Simulation summary

compound	symmetry	functional	result
LaTaC2(02-21)	No. 166	r2SCAN+rVV10	surface energy γ 1.4 J m⁻²
Zr6In2N	No. 225	r²SCAN	atomic volume 20 Å3/atom